Calculations on GdAgSn [No. 186] with r2SCAN yield a volume per atom of 24 Å³ per atom.